First-principles data

GaRhEu (Pnma) | PBE+U | net magnetic moment μ: 2.4 Bohr magnetons per atom
NiSc3Si3 (C2/m), -3% isotropic strain within the (001) plane | PBE | calculated band gap: 0.0 eV
disilicon dinitride oxide (Si2N2O) (Cmc21), +1% isotropic strain within the (001) plane | PBE+D3(BJ) | calculated band gap: 4.8 eV
ordered W0.5Mo0.5 (R-3m) | PBE | mean density of states in a window of roughly ±0.2 eV centred on EF: 0.786 states/eV per atom | mean Fermi velocity ⟨vF⟩: 6.583 10⁵ m/s | ΔE (vs. P21/m phase): 387.3 meV per atom